Q: What does HSE06 give for Na2LiZr3Rh3Sn3 (space group Imm2)?
A: The highest zone-centre vibration of the computed cell is 397.1 cm⁻¹ and the energy of mixing from LiZrRhSn and NaZrRhSn in the F-43m structure is 4.506 meV/atom.

Task: estimate the N12 result for CaGa3Al4 (space group P4/mmm) (same cell size and shape as SrGa3Al4).
Answer: density of states within about 0.2 eV of the Fermi level 0.284 states/eV per atom

Task: estimate the PBEsol result for PtRh3 (space group Pm-3m).
Answer: volume 13.9 Å³ per atom

Task: estimate the r2SCAN+D3(BJ) result for SiCl3 (space group R-3) (at 2 GPa).
Answer: volume 24.8 Å³ per atom

Task: estimate the r2SCAN result for Sn4PbS2Se3 (space group Imm2) (P = 2 GPa).
Answer: longest distance from Pb to its first shell of neighbours 3.023 Å and change in volume -5.131 %

Q: What does PBEsol give for CsLi2P (space group Pmmn) (remark: without LO-TO splitting)?
A: The highest zone-center phonon is 471 cm⁻¹.

Task: estimate the HSE06 result for ordered MgZn0.5Cd0.5PtO4 (space group Imm2).
Answer: calculated band gap 2.71 eV

Q: What does r2SCAN give for RaAu2F6 (space group Immm)?
A: The volume is 18.2 Å³ per atom.

Q: What does PBEsol give for ordered Cs0.5Rb0.5AgSe (space group P4mm) (same cell size and shape as CsRbNa2Se2) (remark: doubtful)?
A: The mean electronic relative permittivity is 6.687 and the long-wavelength refractive index (mean over directions) is 2.586.

Q: What does PBEsol give for KNa2BiO4 (space group I-42m)?
A: The elastic constant C13 is 25.65 GPa, the elastic constant C33 is 30.18 GPa, the elastic constant C44 is 14.73 GPa, the Poisson's ratio (Hill average) is 0.331, the longitudinal speed of sound in a polycrystal is 3.467 km/s and the transverse speed of sound in a polycrystal is 1.744 km/s.

Q: What does PET-MAD-S 1.6 (machine-learned potential) give for HfRuN (space group P4/nmm)?
A: The formation energy is -1.17 eV per atom.

Q: What does optB88-vdW give for Ta2SiGe3 (space group P3m1) (remark: without LO-TO splitting)?
A: The highest zone-center phonon is 370 cm⁻¹.